Simulation summary

* Cu2HgSiSTe2Se (Cm, no. 8), +3.6% shear strain between [001] and [010]: DFT-r2SCAN theoretical band gap 0.3 eV
* PbB2ZrO6 (R-3, no. 148): DFT-PBEsol theoretical band gap 3.9 eV
* Mg2GaSi (Amm2), -2.25% uniaxial strain along [100], other dimensions held: DFT-HSE06 theoretical band gap 0.0 eV
* orthorhombic TiNiSi: DFT (LDA) theoretical band gap 0.0 eV